Simulation summary

According to HSE06 on r²SCAN geometries (VASP), Tl on Si's site at the quadruple Shockley stacking fault (4,4) on (0001) in SiC (P63mc) (4H polytype, Zhdanov numbers counted towards the Si face, charge -1, relative to its hexagonal site in the bulk on the polar fault's lower-energy side) (remark: not checked against measurements; uncertain by about 0.01 eV from the potential step across the fault) has a site energy (0.9 Å from the fault's middle towards the anion face, in hexagonal stacking) of 0.119 eV and a site energy (1.6 Å from the fault's middle towards the cation face, in cubic stacking) of 0.214 eV.